Task: estimate the r²SCAN+rVV10//rev-vdW-DF2 result for the reaction SiClI2* → SiI2* + Cl* on Si-terminated HfSi(210) (axes b < c < a) (remark: the same calculation in rev-vdW-DF2 missed its lab check; only an estimate, as no saddle converged).
Answer: activation energy (Ea) relative to the adsorbed reactant state 0.24 eV

Task: estimate the rev-vdW-DF2 result for the reaction Al(acac)(CH3)2* → Al(acac)(CH3)* + CH3* on Rh(100) (acac: acetylacetonate) (remark: this method missed its lab check).
Answer: activation energy (Ea) relative to the adsorbed reactant state 0.07 eV and saddle-point energy with respect to the gaseous reactant -2.31 eV

Task: estimate the optB88-vdW//rev-vdW-DF2 result for the reaction SiHI2* → SiHI* + I* on Co/Si-terminated CoSi2(110) (remark: the same calculation in rev-vdW-DF2 missed its lab check).
Answer: activation energy (Ea) relative to the adsorbed reactant state 0.08 eV

Task: estimate the optB88-vdW//rev-vdW-DF2 result for the surface reaction Al(dmap)(CH₃)₂* -> Al(CH₃)₂* + dmap* over the Al-terminated (101̄1) surface of Ni₂Al₃ (dmap: 1-dimethylamino-2-propoxide) (remark: the same calculation in rev-vdW-DF2 missed its lab check; the barrier may be too low, as DFT didn't follow the whole path; DFT didn't follow the whole path).
Answer: activation energy (Ea) relative to the adsorbed reactant state 0.51 eV and saddle-point energy with respect to the gaseous reactant -1.18 eV

Task: estimate the RPBE//rev-vdW-DF2 result for the splitting of surface-bound N₂O into surface-bound NO and N on the molybdenum (110) surface already carrying 2.3 cyclopentadienyl ligands per square nanometer (supercell area of 1.75 nm²) (remark: an adsorbed state may be short-lived; it may split as it lands).
Answer: activation energy (Ea) relative to the adsorbed reactant state 0.45 eV

Task: estimate the r²SCAN+rVV10//rev-vdW-DF2 result for Al(C₂H₅)Cl* → AlCl* + C₂H₅* on the Al/Cu-terminated η2-CuAl(001) surface, indexed with b < c < a (remark: the same calculation in rev-vdW-DF2 missed its lab check).
Answer: activation energy (Ea) relative to the adsorbed reactant state 0.76 eV

Q: What does RPBE//rev-vdW-DF2 give for H loss from adsorbed SiH₃N(CH₃)₂ to give SiH₂N(CH₃)₂* and H* on the Co/Si termination of CoSi(100) in the presence of preadsorbed Si (13.7 atoms nm⁻²) (supercell area of 1.17 nm²)?
A: The activation energy (Ea) relative to the adsorbed reactant state is 0.83 eV and the saddle-point energy with respect to the gaseous reactant is 0.79 eV.

Task: estimate the RPBE//rev-vdW-DF2 result for the reaction NiCp(NO)* → Ni(cyclo[CCHCHCHCH])(NO)* + H* on Ni/Si-terminated NiSi(111) precovered with 5.2 CH3 per nm² (supercell area of 1.16 nm²) (remark: the layer rearranges into a higher form than its reference, and a lower one may exist; an adsorbed state may be short-lived; the barrier may be too high, as the path starts above the reactants' lowest state; the reactant is unbound in this method, so this means little).
Answer: activation energy (Ea) relative to the adsorbed reactant state 1.77 eV

Task: estimate the r²SCAN+rVV10//rev-vdW-DF2 result for the reaction Cu(acac)* → Cu(CH3C(O)CHC(CH2)O)* + H* on Al/Cu-terminated θ-CuAl2(101) (acac: acetylacetonate) (remark: the same calculation in rev-vdW-DF2 missed its lab check).
Answer: activation energy (Ea) relative to the adsorbed reactant state 1.16 eV

Task: estimate the optB88-vdW//rev-vdW-DF2 result for the reaction NiCp(NO)* → Ni(NO)* + (Cp)* on Al/Ni-terminated NiAl(110) precovered with 3.0 (Cp) per nm² (supercell area of 1.64 nm²) (remark: the same calculation in rev-vdW-DF2 missed its lab check on clean surfaces' barriers; a lower path may have been missed; only an estimate, as no saddle converged).
Answer: activation energy (Ea) relative to the adsorbed reactant state 2.17 eV and saddle-point energy with respect to the gaseous reactant 0.24 eV

Task: estimate the r²SCAN+rVV10//rev-vdW-DF2 result for the NbSi₂(101̄2) surface reaction SiH₂Cl₂* → SiH₂Cl* + Cl* (Si-terminated slab, 13.7 at./nm² of preadsorbed Si) (supercell area of 1.53 nm²) (remark: the same calculation in rev-vdW-DF2 missed its lab check on clean surfaces' barriers; the layer has a lower arrangement that the search missed).
Answer: activation energy (Ea) relative to the adsorbed reactant state 0.60 eV and saddle-point energy with respect to the gaseous reactant 0.17 eV

Q: What does r²SCAN+rVV10//rev-vdW-DF2 give for the reaction Mo(N(CH3)2)2* → Mo(N(CH3)2)* + N(CH3)2* on Mo/Si-terminated tetragonal MoSi2(110) (remark: the same calculation in rev-vdW-DF2 missed its lab check)?
A: The activation energy (Ea) relative to the adsorbed reactant state is 1.67 eV.

Task: estimate the rev-vdW-DF2 result for the elementary step HCl* → Cl* + H* on the Al-terminated RuAl(100) surface bearing 5.6 pre-adsorbed Cl per nm² (supercell area of 1.07 nm²) (remark: this method missed its lab check on clean surfaces' barriers; an adsorbed state may be short-lived; the search may have missed a lower arrangement of the layer).
Answer: activation energy (Ea) relative to the adsorbed reactant state 0.40 eV

Task: estimate the RPBE//rev-vdW-DF2 result for the reaction CpH* → cyclo[CCH2CHCHCH]* + H* on Hf/N-terminated HfN(100).
Answer: activation energy (Ea) relative to the adsorbed reactant state 1.48 eV and saddle-point energy with respect to the gaseous reactant 0.85 eV

Q: What does RPBE//rev-vdW-DF2 give for Cl elimination from adsorbed TaCl₅ to adsorbed TaCl₄ on Al-terminated Al₃Ta(110) already carrying 7.2 Cl/nm² (supercell area of 1.4 nm²) (remark: the surface itself rearranges; the layer rearranges into a lower form than its reference; the barrier may be far too high, as the path may not begin at the reactant's lowest pose; counts from the reactant's rearranged layer; may include a further rebuilding of the surface; DFT didn't follow the whole path; the reactant is unbound in this method, so this means little)?
A: The activation energy (Ea) relative to the adsorbed reactant state is 2.28 eV.

Q: What does optB88-vdW//rev-vdW-DF2 give for dissociation of adsorbed Al(CH₃)₂F into adsorbed Al(CH₃)F and CH₃ on the Al-terminated (110) surface of D0₂₃ ZrAl₃ (remark: the same calculation in rev-vdW-DF2 missed its lab check)?
A: The activation energy (Ea) relative to the adsorbed reactant state is 0.00 eV and the saddle-point energy with respect to the gaseous reactant is -1.51 eV.

Task: estimate the optB88-vdW//rev-vdW-DF2 result for the reaction CH3CH(CH3)OH* → CH3CH(CH3)O* + H* on Ru(0001) precovered with 2.5 acac per nm² (1.59 nm² cell, acac: acetylacetonate) (remark: the same calculation in rev-vdW-DF2 missed its lab check on clean surfaces' barriers; the barrier may be too high, as the path starts above the reactants' lowest state).
Answer: activation energy (Ea) relative to the adsorbed reactant state 0.91 eV

Q: What does optB88-vdW//rev-vdW-DF2 give for the reaction Ti(C2H5)CpCl2* → TiCpCl2* + C2H5* on Al-terminated γ-TiAl(110) (remark: the same calculation in rev-vdW-DF2 missed its lab check; the program warned about an electronic state)?
A: The activation energy (Ea) relative to the adsorbed reactant state is 0.73 eV.

Q: What does r²SCAN+rVV10//rev-vdW-DF2 give for the formation of Mo(NH₃)(PF₃)₃* and P* from Mo(NH₃)P(PF₃)₃* on the Mo/N-terminated β-Mo₂N(001) slab (remark: the same calculation in rev-vdW-DF2 missed its lab check; the barrier may be too low, as DFT didn't follow the whole path)?
A: The activation energy (Ea) relative to the adsorbed reactant state is 0.23 eV.

Task: estimate the RPBE//rev-vdW-DF2 result for the cyclo[CH(SiI₃)CHCHCHCH]* → cyclo[CH(SiI₂)CHCHCHCH]* + I* step on ZrSi₂(021) (Si termination, axes c < a < b).
Answer: activation energy (Ea) relative to the adsorbed reactant state 0.62 eV and saddle-point energy with respect to the gaseous reactant 0.67 eV

Task: estimate the RPBE//rev-vdW-DF2 result for CH₃(ad) → CH₂(ad) + H(ad) on RhAl(110) (Al/Rh-terminated) with CH₃ precoverage 7.9 nm⁻² (supercell area of 1.01 nm²).
Answer: activation energy (Ea) relative to the adsorbed reactant state 0.94 eV, Ea of the reverse step, with the products adsorbed apart as the reference 0.63 eV and coverage-induced shift of the transition-state energy from its clean-surface value, both relative to the gas phase 1.69 eV

Q: What does r²SCAN+rVV10//rev-vdW-DF2 give for the reaction Si3H8* → SiH3SiH2* + SiH3* on Si-terminated MnP-type RhSi(011) (axes b < a < c) precovered with 4.4 PF3 per nm² (1.58 nm² cell) (remark: the same calculation in rev-vdW-DF2 missed its lab check on clean surfaces' barriers; it may split as it lands; only an estimate, as no saddle converged)?
A: The activation energy (Ea) relative to the adsorbed reactant state is 0.67 eV.

Q: What does RPBE//rev-vdW-DF2 give for O loss from WO₂* to form WO* and O* on the Si-terminated (112) facet of tetragonal-phase WSi₂ already carrying 16.9 Si adatoms per nm² (supercell area of 1.24 nm²) (remark: the surface itself rearranges; an adsorbed state may be short-lived; the layer has a lower arrangement that the search missed; the top lies below the separated reactants or products)?
A: The activation energy (Ea) relative to the adsorbed reactant state is -0.01 eV.

Task: estimate the optB88-vdW//rev-vdW-DF2 result for the reaction Sc(MeCp)3* → Sc(cyclo[C(CH2)CHCHCHCH])(MeCp)2* + H* on Sc/Si-terminated ScSi(010) (axes c < a < b) (remark: the same calculation in rev-vdW-DF2 missed its lab check; an adsorbed state has a lower form, perhaps behind a barrier).
Answer: activation energy (Ea) relative to the adsorbed reactant state 0.93 eV